compound & symmetry & case & functional & computed electronic band gap [eV] \\
\hline
monoclinic Li3 Ni2 O6 Sb1 (010) & C2/m, #12 & 13.4 Å slab & hybrid DFT (HSE06) & 3.79 \\
BaNiCu2 & R-3m & (11-20) surface, 6.2 Å film & hybrid DFT (HSE06) & 0.00 \\